[PBEsol] LiSc2TaO6 [R3], +1.5% biaxial strain parallel to (0001) (remark: without LO-TO splitting): highest phonon wavenumber at q = 0 (without LO–TO splitting) = 722 cm^-1